Simulation summary

(010)-oriented ZnHgCdTe3 surface (space group Imm2), 9.2-Å-thick slab
functional: HSE06@PBE
electron affinity χ: 3.83 eV

ordered Zr0.5Ti0.5SiGe (space group P2), W-for-Zr substitution (next to 6 Ge and 4 Si), 1 of 4 replaced
functional: SCAN
remark: doubtful: it includes the strain energy of another functional's geometry
substitutional energy: 1.50 eV

(11-20)-oriented AuNaSe surface (space group P63/mmc), 6.6-Å-thick slab
functional: GGA-PBEsol
calculated Eg^dir: 1.248 eV

Zr2SnGeO8 (space group I-42m)
functional: GGA-PBEsol
hole effective mass (harmonic mean over directions): 2.014 m_0

rhenium ditelluride (ReTe2) (space group Pa-3), (001)-oriented surface, 13.1-Å-thick slab
functional: GGA-PBEsol
vacuum work function: 4.65 eV

Sn4Cu (space group Ccce)
functional: WC
formation energy from the elements: 0.01 eV/atom

Fe2Mn2NbTi (space group Cmc21)
functional: LDA
density: 8.411 g cm⁻³
average nearest-neighbor distance: 2.407 Å
length of lattice vector a: 4.739 Å
unit cell dimension b: 7.967 Å
cell length c: 7.578 Å
Fe–neighbour distance averaged over the 6 closest atoms: 2.349 Å

TaNb (space group Pm-3m)
functional: GGA-PBEsol
volume: 17.6 Å³ per atom

(11-20)-oriented LiCsS surface (space group P63/mmc), 6.4-Å-thick slab
functional: HSE06@PBE
ionization potential (IP): 4.32 eV

(010)-oriented BaNCSCl surface (space group P21/m), 4.6-Å-thick slab
functional: r²SCAN
electron affinity χ: 2.10 eV

(11-20)-oriented AlBAs2 surface (space group R3m), 9.3-Å-thick slab
functional: GGA-PBE
electron affinity χ: 4.48 eV

Tl3AsSe2S (space group Cm), (010) surface, 9.6 Å film
functional: GGA-PBEsol
ionization potential (IP): 4.74 eV

ordered Ga0.5Al0.5P (space group P-4m2), Ge-for-Al substitution, 1 of 8 replaced
functional: GGA-PBEsol
remark: doubtful: it includes the strain energy of another functional's geometry
substitutional energy: 1.99 eV

(11-20)-oriented ordered AlP0.5Sb0.5 surface (space group P3m1), 6.1-Å-thick slab
functional: GGA-PBEsol
E_surf: 0.63 J/m^2

ordered AlP0.8As0.2 (space group I-4)
functional: revTPSS
hole effective mass (harmonic mean over directions): 0.340 m_0

(11-20)-oriented NiPtSi surface (space group P3m1), 3.9-Å-thick slab
functional: RPBE
vacuum work function: 4.68 eV

CuIrAl (space group Pmmm), Ni substituting for Cu, 1 in 8
functional: GGA-PBE
electronic DOS in a window of about ±0.4 eV centered on the Fermi energy: 0.456 states/eV per atom

ReMoS2Te2 (space group Imm2), Se-for-Te substitution (next to 2 Mo and 1 Re), 1 of 8 replaced
functional: GGA-PBE
length of lattice vector a: 7.123 Å
unit cell dimension b: 7.282 Å
cell length c: 10.21 Å
average distance from the impurity site to the 3 nearest atoms: 2.728 Å
lattice volume change on a per-atom basis: -1.519 %

NaBeAs (space group P63/mmc), Fe substituting for Be, 1 in 8
functional: GGA-PBEsol
remark: doubtful: it includes the strain energy of another functional's geometry
substitutional energy: 1.87 eV

(11-20)-oriented ferroelectric lithium metaniobate surface, 5.1-Å-thick slab
functional: HSE
ionization potential (IP): 7.38 eV

zinc-blende Si0.5Ge0.5
functional: GGA-PBE
volume: 21.9 Å³ per atom

(001)-oriented FeB-type titanium monosilicide surface (space group Pnma), 7.4-Å-thick slab
functional: LDA
average nearest-neighbor distance: 2.419 Å
height difference between the highest and lowest nuclei in the film: 6.503 Å
shortest nearest-neighbor distance: 2.332 Å

cadmium diiodide (CdI2), two-dimensional (2D) nanosheet, with +2.25% equibiaxial strain applied in the sheet plane
functional: GGA-PBE
ionization potential (IP): 6.42 eV

(110)-oriented beta-platinous iodide surface, 10.3-Å-thick slab
functional: GGA-PBE
remark: doubtful: it includes the strain energy of another functional's geometry
E_surf: 0.18 J/m^2

ordered Cd0.4Hg0.6Te (space group R3m)
functional: PET-OMat-S+D3(BJ) (machine-learned potential)
formation energy from the elements: -0.19 eV/atom

ScLiS2 (space group P3m1), Cl-for-S substitution (site 6 of 6), 1 of 18 replaced
functional: GGA-PBE
length of lattice vector a: 3.965 Å
cell length c: 19.84 Å
average distance from the impurity site to the 3 nearest atoms: 2.584 Å
lattice volume change on a per-atom basis: -0.740 %

(11-20)-oriented NbZrCN surface (space group R3m), 9.6-Å-thick slab
functional: GGA-PBEsol
E_surf: 2.94 J/m^2

platinum disulphide (PtS2) (space group P-3m1), two-dimensional (2D) nanosheet, 2 monolayers
functional: SevenNet-0+D3(BJ) (machine-learned potential)
cleaving energy: 0.63 J/m^2

MoTaN2 (space group P3m1), C-for-N substitution (site 4 of 4), 25% C-doped
functional: GGA-PBE
length of lattice vector a: 2.920 Å
cell length c: 11.56 Å
average distance from the impurity site to the 6 nearest atoms: 2.211 Å
lattice volume change on a per-atom basis: 1.361 %

PtMnTe2 (space group P-3m1)
functional: GGA-PBE
electronic DOS in a window of about ±0.2 eV centered on the Fermi energy: 0.588 states/eV per atom
spin polarisation in the vicinity of the Fermi level: -8.74 %
largest atomic spin magnetic moment: 3.739 Bohr magnetons

strontium gallium tantalate (Sr2GaTaO6) (space group I4/m), (100)-oriented surface, 11.1-Å-thick slab
functional: HSE03
calculated VBM–CBM gap: 4.47 eV

Mg2ZnO3 (space group I4/mmm)
functional: r²SCAN
remark: doubtful: it includes the strain energy of another functional's geometry
formation energy from the elements: -2.55 eV/atom